{"compound": "gas-phase reaction NbMe5 + NH3 → NbMe4(NH2) + CH4", "method": "r²SCAN-D4//PBE0-D3(BJ)", "remark": "not checked against measurements; the barrier from the reactants' complex may be much higher", "one-step enthalpic barrier at 298 K, measured from the isolated reactants [kJ mol⁻¹]": 33.6}
{"compound": "the gas-phase dissociation TaOCl2⁺ → TaOCl + Cl⁺", "method": "ωB97M-V//ωB97X-D3(BJ)", "remark": "not checked against measurements; a ground state's spin is unsure; spin-contaminated; lacks the spin-orbit correction", "dissociation energy (T = 0 K) [eV]": 9.57}
{"compound": "nonpolar orthorhombic Pbcn HfO2 co-doped with 3.12 cat.% La and 3.12 cat.% Al and charge-compensated by vacancies on 1.56% of the oxygen sites", "system": "cell and ions relaxed to zero stress, single Hf30LaAlO63 SQS cell", "method": "HSE06 on r²SCAN+rVV10 geometries", "remark": "not checked against measurements", "calculated electronic band gap (counting any defect levels) [eV]": 5.00}
{"compound": "MoBr3 on O-precovered Mo(110) (8.0 O/nm²)", "system": "supercell area of 1.12 nm²", "method": "r²SCAN+rVV10//rev-vdW-DF2", "remark": "the same calculation in rev-vdW-DF2 missed its lab check on clean surfaces; the layer rearranges into a higher form than its reference, and a lower one may exist", "surface binding energy of the adsorbate, E_b (negative if bound) [eV]": -4.64}
{"compound": "Al adatom on the Os2Al3-type Ru2Al3(001) surface with Al termination", "system": "bulk-terminated, minimum-surface-energy termination", "method": "DFT (r2SCAN)", "remark": "not checked against measurements; uses lower magnetic states in which it wasn't relaxed", "effective formation energy at 300 °C relative to the stoichiometric bulk crystal [eV]": 2.07}
{"compound": "phosphorus-doped 2H-MoSe2 (P63/mmc) at a doping level of 6.7×10²⁰ atoms/cm³ (2.08% Se-site substitution)", "system": "non-SOC calculation, bulk layered phase, ordered array of charge-neutral dopants, undoped lattice constants from r2SCAN+rVV10", "method": "r²SCAN on r²SCAN+rVV10 geometries", "remark": "the same calculation in HSE06 missed its lab check; the sampled k-points may miss some valleys", "hole Drude effective mass [m0]": 1.04, "intraband plasma frequency [eV]": 0.942}
{"compound": "gas-phase reaction ZrCl3(NHEt) → ZrCl3(NH2) + C2H4", "method": "ωB97M-V//PBE0-D3(BJ)", "remark": "not checked against measurements", "ΔH‡ (298 K), one step [kJ mol⁻¹]": 308.4, "activation Gibbs energy ΔG‡ at 298 K and 1 bar for a single step [kJ mol⁻¹]": 308, "activation Gibbs energy ΔG‡ at 500 K and 1 bar for a single step [kJ mol⁻¹]": 306, "activation Gibbs energy ΔG‡ at 700 K and 1 bar for a single step [kJ mol⁻¹]": 304}
{"compound": "bare (111)-oriented copper surface", "system": "C atom (in C8H8O2Ru; bonded to O and Ru, and to Cu of the surface; one of 2 alike) of reacted tricarbonyl(1,3-cyclohexadiene)ruthenium (split into C8H8O2Ru (on Cu) and CO (on Cu)), coverage = 1.14/nm2", "method": "RPBE ΔSCF on r²SCAN+rVV10 geometries", "remark": "not checked against measurements; other products may be lower", "core-level C 1s binding-energy shift (relative to C bonded to O and Ru in gaseous Ru(chd)(CO)3, after adding the adsorbate-free surface's work function) [eV]": -2.16}
{"compound": "amorphous In-Ga mixed oxide with a molar In-to-Ga ratio of 3:1", "system": "O atom (bonded to 1 In and 3 Ga; 3.10 Å from the defect) at interstitial H (charge +1; as a hydroxyl; nearest metals In at 2.8 Å, Ga at 2.9 Å, In at 2.9 Å, In at 3.1 Å and In at 3.1 Å)", "method": "LAK on r²SCAN geometries", "remark": "such values missed their lab check; a learned potential made the glass; includes a lasting rearrangement of the glass", "oxygen-17 quadrupolar coupling C_Q [MHz]": 4.14}
{"compound": "polar orthorhombic (Pca21) ZrO2 with Sc on 6.25% of the cation sites and compensating vacancies on 1.56% of the O sites", "system": "clamped to the polar phase's (111) plane at +1% biaxial strain, in its own lowest orientation, one quasi-random Zr30Sc2O63 cell", "method": "r²SCAN+rVV10", "remark": "not checked against measurements", "pseudocubic lattice parameter, shortest axis [Å]": 5.075, "middle pseudocubic lattice parameter [Å]": 5.116, "longest pseudocubic axis [Å]": 5.281}
{"compound": "Hf2Si2O5N2 in non-crystalline form", "system": "reaction Hf-N + NH3 → Hf-NH2 + H-N of one molecule with one Hf-N bond, at one 2.01 Å bond picked for a low transition state and for a low product, with the attacked Hf bonded to 4 O and 2 N, and the leaving N to 2 Si and 1 Hf at angles of 121° and 138° to the bond", "method": "r²SCAN on r²SCAN+rVV10 geometries", "remark": "barely checked against measurements; a learned potential made the glass; other bonds change too; probably about 0.2 eV too low, to judge by coupled cluster on molecules; the search is unsure in glasses with a metal; includes the molecule's move from another atom, where it may react more easily; the attacked bond doesn't fully break; a higher saddle may lie on the way", "E_TS − E(lowest state of the molecule beside the bond) [eV]": 1.17}
{"compound": "gas-phase reaction Hacac → CH3C(O)CHC(CH2)OH + H", "system": "Hacac: acetylacetone (enol)", "method": "a collision-limit estimate on ωB97M(2)//PBE0-D3(BJ) with Lindemann falloff", "remark": "not checked against measurements", "decadic logarithm of the maximum rate coefficient in s⁻¹ at 300 °C in 100 Pa of N2": -18.9}
{"compound": "Si–Si backbond rupture by HF2⁻ in an aqueous medium at a Si(100) site modeled as Si(OH)F-Si on an edge of a Si10 cage with H termination", "system": "explicit solvation by 3 further H2O, 1 mol dm⁻³ etchant, by an associative mechanism", "method": "B3LYP-D4/C-PCM", "remark": "this method missed its lab check", "Gibbs free energy increase at 25 °C between the two points that define the ωB97M-V barrier [kJ mol⁻¹]": 44.1}
{"compound": "a-InGaZnO (In:Ga:Zn = 2:1:3)", "system": "O atom (bonded to 1 In and 3 Zn; 2.61 Å from the defect) at an O vacancy holding two H (charge 0; as two H on metals; the missing O was bonded to 1 In, 1 Ga and 2 Zn; nearest metals Ga at 1.9 Å, Zn at 2.1 Å, Zn at 2.1 Å, In at 2.4 Å and Zn at 3.3 Å)", "method": "HSE06 on r²SCAN geometries", "remark": "such values missed their lab check; a learned potential made the glass", "oxygen-17 quadrupolar coupling C_Q [MHz]": 1.63}
{"compound": "a-InGaZnO (In:Ga:Zn = 1:1:2)", "system": "O atom (neighbours Ga at 1.83 Å (which has 4 O), Zn at 1.87 Å (4 O), Zn at 1.93 Å (4 O)), defect-free quenched configuration #4, spectral broadening 1 eV, measured ZnO peak used as the energy calibration standard", "method": "LAK with a full core hole on r²SCAN geometries", "remark": "such values missed their lab check; a learned potential made the glass", "O K-edge onset energy (σ = 0.25 Mb) [eV]": 532.05, "centre of gravity of the oxygen K-edge X-ray absorption spectrum over 528–548 eV [eV]": 538.40, "O K-edge XAS peak position (1st of 2 peaks) [eV]": 535.4, "energy position of oxygen K-edge XANES peak 2 of 2 [eV]": 539.8}
{"compound": "antipolar ZrO2 (orthorhombic, Pbca, No. 61) with cation-site occupancies of 6.25% Gd and 6.25% Sc and a compensating O-site vacancy fraction of 3.12%", "system": "cell and ions relaxed to zero stress, single Zr28Gd2Sc2O62 SQS cell", "method": "DFT (LDA)", "remark": "not checked against measurements", "pseudocubic lattice parameter, shortest axis [Å]": 5.030, "middle pseudocubic lattice parameter [Å]": 5.063, "longest pseudocubic axis [Å]": 5.191}
{"compound": "cluster of 3 Mo atoms on the bare GaN(10-10) surface", "method": "r²SCAN+rVV10", "remark": "this method missed its lab check; reactions weren't searched for, so a lower one may exist", "energy of the surface-bond-breaking configuration relative to the lowest-energy intact configuration [eV]": -0.84}
{"compound": "amorphous SiO2 surface at a coverage of 4.1 OH per nm²", "system": "surface O atom (bonded to 2 Si, and to Hf of the adsorbate; 0.7 Å below the adsorbate-free surface's top heavy atom) beside intact adsorbed Hf(NEtMe)4, coverage = 0.69/nm2", "method": "r²SCAN on r²SCAN+rVV10 geometries", "remark": "one small patch, and a learned potential made the glass; the surface is metastable, as it has a lower form; at best metastable, as a reacted form is lower", "Q_Bader of O (ground state) [e]": -1.59, "atoms-in-molecules (AIM) charge on O with the core vacancy present and its charge counted [e]": -0.93}
{"compound": "zinc-blende Si0.5Ge0.5", "system": "complex formed by phosphorus on the germanium site and the silicon vacancy, an ordered alloy, charge 0, spin 1/2, about Cs symmetry, nucleus: Si with 4 Ge at 2.39 to 2.43 Å, 5.91 Å from the atom with the most spin, mean of 2 alike", "method": "hybrid DFT (HSE06)", "atomic spin population (Voronoi partitioning) [electrons]": 0.030, "N_s↑ − N_s↓ in the atom's PAW sphere [electrons]": 0.002, "p-orbital spin population in the atom's PAW sphere [electrons]": 0.012}
{"compound": "gaseous Zn(allyl)2⁻", "system": "doublet, rearranged, anion of: bis(allyl)zinc", "method": "ωB97X-D3(BJ)", "smallest Zn–C separation [Å]": 2.078}
{"compound": "a-InGaZnO (In:Ga:Zn = 2:1:2)", "system": "Zn atom (neighbours O at 1.89, 1.91, 1.94 and 2.01 Å; nearest metal Ga at 2.86 Å; 3.48 Å from the defect) at an O vacancy (charge +2; the missing O was bonded to 1 In and 3 Zn; nearest metals Zn at 1.8 Å, Zn at 2.7 Å, In at 3.1 Å, Zn at 3.5 Å and Ga at 3.6 Å)", "method": "DFT (r2SCAN)", "remark": "not checked against measurements; a learned potential made the glass; includes a lasting rearrangement of the glass; without the cell's charged background, about 0.2 eV higher per unit of positive charge; with the core hole its sign may differ", "Zn 1s BE shift (initial state only) vs. mean Zn BE of the defect-free film [eV]": -0.88, "initial-state contribution to the Zn 1s binding energy shift, referenced to the same atom with no defect present [eV]": -0.78}
{"compound": "Cu vacancy on Al-terminated C2/m CuAl(11-1)", "system": "most stable displacive 1×1 reconstruction found, indexed in the β = 125° cell", "method": "DFT-PBEsol", "remark": "not checked against measurements; another, rearranged cut of this plane is lower; this form of the face wouldn't be stable in equilibrium", "effective formation energy at 300 °C relative to the stoichiometric bulk crystal [eV]": -0.30}
{"compound": "clean β-Si3N4(0001) surface", "system": "C atom (bonded to H and 2 C, and to Si of the surface) of intact adsorbed acetylacetone (enol), coverage = 0.67/nm2", "method": "PBEsol ΔSCF on r²SCAN+rVV10 geometries", "remark": "its lab check passed, but had no case like this; the surface is metastable, as it has a lower form; at best metastable, as a reacted form is lower", "carbon 1s ionisation energy referred to the adsorbate-free surface's vacuum level after calibration against a single measured line [eV]": 291.00}
{"compound": "amorphous HfO2 with 6.7 OH per nm²", "system": "reaction O-[C3H9Si]* + Hf(NMe2)4 → O-Hf(NMe2)3* + [C3H9Si]NMe2 (Hf(NMe2)4 = tetrakis(dimethylamido)hafnium) at a full inhibitor layer of methoxytrimethylsilane (bound by SiMe3(OMe) + H* → SiC3H9* + CH4O; 2.5 per nm²), 1.19 nm² cell, gas at 10 Pa", "method": "transition-state theory on HSE06-D3(BJ)//r²SCAN+rVV10", "remark": "not checked against measurements; an unconfirmed saddle; one patch of a glass that a learned potential made; other bonds change too; with estimated vibrations", "log10 of the forward rate constant from the adsorbed state (s⁻¹) at 250 °C": -12.1}